crystal; case; theory; remark; log10(k′/s⁻¹), with k′ the pseudo-first-order rate constant at 100 Pa co-reactant and 200 °C; log10(k′/s⁻¹), with k′ the pseudo-first-order rate constant at 100 Pa co-reactant and 300 °C; log10(k′/s⁻¹), with k′ the pseudo-first-order rate constant at 100 Pa co-reactant and 400 °C
gas-phase reaction BiI3 + H2O → BiI2(OH) + HI; -; transition-state theory on PBE0-D3(BJ)//ωB97M-V; "not checked against measurements; the saddle lies below the separated products; the barrier from the reactants' complex may be much higher"; -5.6; -4.1; -3.0
gas-phase reaction RhCp(CO)2 + H2 → RhH(CO)2 + CpH; -; transition-state theory on ωB97M-V//PBE0-D3(BJ); "not checked against measurements; the saddle lies below the separated products; oxidative addition wasn't searched"; -12.9; -10.0; -7.9
gas-phase reaction Ga(NEt2)3 + H2S → Ga(NEt2)2(SH) + HNEt2; -; transition-state theory on ωB97M(2)//PBE0-D3(BJ); "not checked against measurements; the reactants first form a complex; the barrier from the reactants' complex may be much higher"; 1.6; 1.6; 1.6
gas-phase reaction Mn(MeCp)(CO)3 + H2O → Mn(OH)(CO)3 + MeCpH; -; transition-state theory on r2SCAN-D4//PBE0-D3(BJ); "not checked against measurements; the saddle lies below the separated products; the barrier from the reactants' complex may be much higher"; -16.6; -13.2; -10.8
gas-phase reaction HfEt4 + H2S → HfEt3(SH) + C2H6; -; transition-state theory on PBE0-D3(BJ); "not checked against measurements; the barrier from the reactants' complex may be much higher"; 1.4; 1.5; 1.5
gas-phase reaction Ga(Me-amd) + H2O → Ga(OH) + HMe-amd; Me-amd: N,N'-dimethylacetamidinato; transition-state theory on ωB97M(2)//PBE0-D3(BJ); "not checked against measurements; the saddle lies below the separated products; the reactants first form a complex; the barrier from the reactants' complex may be much higher"; 3.6; 3.3; 3.1
the gas-phase reaction TiCl4 + HF → TiFCl3 + HCl; -; transition-state theory on ωB97M(2)//PBE0-D3(BJ); "not checked against measurements; the barrier from the reactants' complex may be much higher"; -0.8; -0.1; 0.5
the gas-phase reaction RuCl3 + H2 → RuHCl2 + HCl; -; transition-state theory on CCSD(T)//PBE0-D3(BJ); "not checked against measurements; the program warned about an electronic state; oxidative addition wasn't searched"; 0.7; 1.3; 1.8
the gas-phase reaction Mo(NtBu)2(NMe2)2 + SiH4 → Mo(NtBu)2H(NMe2) + SiH3(NMe2); -; transition-state theory on ωB97M-V; "not checked against measurements; a lower saddle may have been missed"; -4.1; -3.2; -2.5
gas-phase reaction Nb(OiPr)5 + NH3 → Nb(NH2)(OiPr)4 + iPrOH; -; transition-state theory on ωB97M-V//PBE0-D3(BJ); "not checked against measurements; the saddle lies below the separated products; the barrier from the reactants' complex may be much higher"; -0.9; -0.5; -0.2
the gas-phase reaction SeI2 + NH3 → SeI(NH2) + HI; -; transition-state theory on ωB97M-V//PBE0-D3(BJ); "not checked against measurements; the barrier from the reactants' complex may be much higher"; -5.4; -4.1; -3.1
gas-phase reaction AlMe2(OiPr) + HF → AlMeF(OiPr) + CH4; -; transition-state theory on PBE0-D3(BJ); "not checked against measurements; the reactants first form a complex; the barrier from the reactants' complex may be much higher"; 5.0; 4.6; 4.3